Simulation summary

| Compound | Symmetry | Case | Theory | Remark | Result |
|---|---|---|---|---|---|
| Y$_3$SbTe$_2$ | P-3m1 | - | r²SCAN+rVV10 | - | volume per atom 29.3 A^3/atom |
| Ru2ZnAs2 | P-4c2 | - | HSE06 | - | volume per atom 15.1 A^3/atom |
| Sc$_2$WC$_3$ | P3$_1$12 | - | r2SCAN | - | shear modulus 168 GPa; E 402 GPa |
| Mg2BN2Cl | P-6m2 | temperature: 300 | Boltzmann equation in PET-MAD, on a structure that the potential relaxed and DFT didn't | - | off-diagonal share of the lattice thermal conductivity at 300 K in an MLIP-based BTE calculation 1.86 %; relative weight of the four-phonon channel in the scattering of phonons that carry heat, from MLIP-based Boltzmann transport at 300 K 20.1 %; MLIP-BTE mean free path Λ$_{50}$ at 50% thermal conductivity accumulation at 300 K 12.9 nm; κ$_{lat}$ (a axis, 300 K, MLIP-BTE) 13.21 W m-1 K-1; κ$_{lat}$ along the b axis at 300 K from the phonon Boltzmann equation with a machine-learned potential 13.21 W m-1 K-1; κ$_L$,c(300 K) from MLIP + phonon BTE 7.04 W m-1 K-1 |
| AgZn$_2$GaTe$_4$ | I-42m | - | r²SCAN+rVV10 | - | density 5.83 g/cc; energy above the convex hull of competing phases 4 meV/atom; atomization energy per atom 2.84 eV/atom |
| Sr$_4$Cu$_2$O$_7$ | C2/m | temperature: 300 | HSE06 | - | BTE-predicted c-direction phonon thermal conductivity κ$_{ph}$ at 300 K in HSE06 2.43 W m-1 K-1 |
| Mo$_2$TcSi | P4$_2$/mmc | spin-orbit: if heavy | r²SCAN with the coupling to phonons | - | Sommerfeld constant from r2SCAN with any spin-orbit coupling correction included 8.46 mJ/(mol K²) |
| BaCo$_2$(AsO$_4$)$_2$ (BCAO) | R-3 | - | r²SCAN+U | the magnetic order is undecided | magnetic moment per atom 0.46 μ_B/atom |